Calculated properties

* InSeS [P21/c, no. 14], gallium substituting for indium (Ga_In), 1 in 8: PBEsol substitution energy -0.1 eV
* rock-salt MnN [Fm-3m], Bi substituting for Mn, 1 in 16: SCAN+rVV10 (remark: not the ground state; doubtful: it includes the strain energy of another functional's geometry) substitution energy 5.7 eV
* SnGeSb4Te8, bismuth substituting for tellurium (Bi_Te) (site 1 of 4) in a sheet, 1 in 16: PET-OMat-S (machine-learned potential) substitution energy 1.1 eV
* WCrFeAl [F-43m], Ge substituting for Al, 1 in 8: PBEsol substitution energy 0.3 eV
* Mg2Zn5S6Se [R3m, no. 160], aluminum substituting for zinc (Al_Zn) (site 5 of 5), 1 in 15: HSE06 (remark: doubtful: it includes the strain energy of another functional's geometry) substitution energy 1.5 eV
* Hf3Zr5N8 [R-3m], Ta substituting for Zr (site 3 of 3), 1 in 10: HSE06 substitution energy 1.9 eV
* Co4GaSe8 [I-4m2, no. 119], sulfur substituting for selenium (S_Se) (4-fold site), 1 in 16: optPBE-vdW (remark: doubtful: it includes the strain energy of another functional's geometry) substitution energy -0.4 eV
* BaLaPd2Sb2 [P-3m1, no. 164], phosphorus substituting for antimony (P_Sb), 1 in 8: HSE06 substitution energy 0.0 eV
* LaNi4B [P6/mmm, no. 191], gallium substituting for boron (Ga_B), 1 in 6: PET-OMAD-S (machine-learned potential) substitution energy 1.0 eV
* BeHg3S4 [P1], In substituting for Hg (site 3 of 3), 1 in 12: HSE06 (remark: doubtful: it includes the strain energy of another functional's geometry) substitution energy -0.2 eV
* Ta8Ag [I4/mmm, no. 139], indium substituting for silver (In_Ag), 1 in 5: PBEsol substitution energy -0.4 eV
* Ca2MgCu3Sn4 [C222, no. 21], lithium substituting for calcium (Li_Ca), 1 in 6: r2SCAN+SOC (remark: doubtful: it includes the strain energy of another functional's geometry) substitution energy 1.7 eV
* Sn2GeTe4 [P-1, no. 2], antimony substituting for tin (Sb_Sn), 1 in 10: PBEsol substitution energy 0.3 eV
* Ir2Pt [P-3m1, no. 164], palladium substituting for platinum (Pd_Pt), 1 in 9: PBEsol substitution energy 0.0 eV
* SiC2N4 [Pn-3m, no. 224], cadmium substituting for silicon (Cd_Si), 1 in 4: BLYP (remark: doubtful: it includes the strain energy of another functional's geometry) substitution energy 5.9 eV
* wurtz-kesterite Li2ZnSnSe4, tellurium substituting for selenium (Te_Se) (site 2 of 4), 1 in 16: LDA (remark: doubtful: it includes the strain energy of another functional's geometry) substitution energy 0.7 eV
* MgZrAuAg [F-43m, no. 216], niobium substituting for zirconium (Nb_Zr), 1 in 8: HSE06 (remark: doubtful: it includes the strain energy of another functional's geometry) substitution energy 1.5 eV
* corundum-type In2O3 [R-3c], Li substituting for In, 1 in 12: HSE06 substitution energy 4.6 eV
* D022 Pd3In, antimony substituting for palladium (Sb_Pd) (site 2 of 2), 1 in 24: HSE06 (remark: doubtful: it includes the strain energy of another functional's geometry) substitution energy 0.4 eV
* Co3Si [P63/mmc, no. 194], tantalum substituting for cobalt (Ta_Co), 1 in 18: r2SCAN-L (remark: doubtful: it includes the strain energy of another functional's geometry) substitution energy 0.0 eV
* Fe2Si [P-3m1, no. 164], germanium substituting for silicon (Ge_Si), 1 in 12: PBEsol substitution energy 1.1 eV
* Ba2CaReO6 [Fm-3m], Rb substituting for Ba, 1 in 8: r2SCAN+SOC substitution energy 2.1 eV
* fcc Cu, substitutional gallium impurity (Ga_Cu), 1 in 27: r2SCAN substitution energy -0.5 eV
* MoCuAl4 [I4/mmm, no. 139], germanium substituting for aluminum (Ge_Al), 1 in 16: LDA (remark: doubtful: it includes the strain energy of another functional's geometry) substitution energy 0.4 eV